First-principles data

Sn₂Hf₂S₃Se₅ (space group Pm), neutral Se vacancy (site 4 of 5), 24-atom cell, from the pure elements; r2SCAN+D3(BJ); formation energy 2.1 eV
Al₂Ga₂In₄Sb₃As₅ (space group Amm2); MACE-MPA-0 (machine-learned potential); shear modulus (Hill average) 22.99 GPa; Young's modulus (Hill average) 59.98 GPa; highest zone-centre vibration of the computed cell 305.5 cm⁻¹; energy of mixing from In2GaAlSb4 and In2GaAlAs4 in the Pmm2 structure 16.23 meV/atom
W₃Si₄Ge₂ (space group Fmm2); SevenNet-l3i5 (machine-learned potential); transverse speed of sound in a polycrystal 3.026 km/s; elastic Debye temperature 415.5 K
HfSn2SiO8 (space group Cmm2), Ga substituting for Sn (site 1 of 2), 1 in 8; DFT (PBEsol); computed widest gap near the Fermi level 2.139 eV; computed gap between filled and empty levels 0.000 eV
Ge2Y2Te5 (space group P-3m1), neutral Te vacancy (next to 3 Ge and 3 Y), 36-atom cell; rev-vdW-DF2; mean outward shift of the defect site's first shell of neighbours -0.234 Å; largest shift of a host atom 0.597 Å
Mo₃WSeTe₇ (space group Pm), two-dimensional crystal, 1 layer; rev-vdW-DF2; computed band gap 0.0 eV
Pt6Se5STe6 (space group P31m); PBE+D3(BJ) (remark: doubtful); density of states within about 0.4 eV of the Fermi level 0.363 states/eV per atom
PbZnPF (space group P4/nmm); DFT (PBEsol); lattice constant a 3.954 Å; lattice constant c 9.069 Å; density 7.553 g/cm³; mean distance to the nearest neighbour 2.487 Å; shortest distance between two atoms 2.469 Å
In2AlAs3 (space group P3m1), Ge substituting for As (site 5 of 6), 1 in 24; DFT (PBE) (remark: doubtful: the moment doesn't fit the electron count, so bands are partly filled on this k-mesh); net spin moment of the cell 0.680 μB; largest spin moment on one atom 0.095 μB
Pb₄SnSe₅ (lead tin selenide) (space group R3̄m), (112̄0) face, 8.7 Å film; DFT (PBE); computed smallest direct gap 0.977 eV
hafnium titanate (HfTiO₄) (space group I4̄m2), (100) face, 7.8 Å film; optB88-vdW; electron affinity 4.1 eV
MoNbSSe₃ (space group P3m1); r2SCAN+rVV10; density of states within about 0.4 eV of the Fermi level 0.367 states/eV per atom
tetragonal LaOBiS₂, two-dimensional crystal, 1 layer; PET-OMat-S+D3(BJ) (machine-learned potential); cleavage energy 0.7 J/m2
lead monoxide (PbO) (space group Pmn2₁); rev-vdW-DF2 (remark: doubtful); lattice constant c 3.571 Å
palladium diarsenide (PdAs₂) (space group I4/mmm), two-dimensional crystal, 3 layers; DFT-LDA; work function 4.8 eV
TaPbSe₂ (tantalum lead selenide) (space group P6̄m2), (112̄0) face, 3.4 Å film; DFT (PBEsol) (remark: doubtful); density of states within about 0.2 eV of the Fermi level 0.607 states/eV per atom
WMoTe4 (space group Pm), sheet, 1 layer; PBE+D3(BJ); mean distance to the nearest neighbour 2.740 Å; height between the outermost atoms 4.164 Å; lattice constant a 3.436 Å; lattice constant b 6.288 Å
HgLi3 (space group Fm-3m); DFT (PBE); lattice constant a 6.563 Å; density 5.202 g/cm³; mean distance to the nearest neighbour 2.842 Å; shortest distance between two atoms 2.842 Å; vs measured: a = 6.597 Å (BiF3 type)
Mg₂ZnO₃ (magnesium zinc oxide) (space group P2₁/m); RPBE; volume 10 Å³/atom
CsRbH₂ (cesium rubidium hydride) (space group R3̄m), (112̄0) face, 4.4 Å film; PBE+D3(BJ); surface energy 0.3 J/m2
HgBa₂CuO₄ (mercury barium copper oxide) (space group P4/mmm), neutral Ba vacancy, 32-atom cell; r2SCAN meta-GGA; density of states within about 0.4 eV of the Fermi level 0.227 states/eV per atom
yttrium trifluoride (YF₃) (space group Pnma), (010) face, 10.4 Å film; DFT (PBE); ionization energy 9.1 eV
In2Ga2AlP5 (space group R3m), (11-20) surface, 8.0 Å film; DFT (PBE); electron affinity 4.0 eV
elemental silver (Ag) (space group Fm3̄m), (001) face, 4.0 Å film; DFT (PBE) (remark: doubtful: it includes the strain energy of another functional's geometry); surface energy 0.8 J/m2; vs measured: Ag (Fm-3m): mean surface energy 1.14 J/m²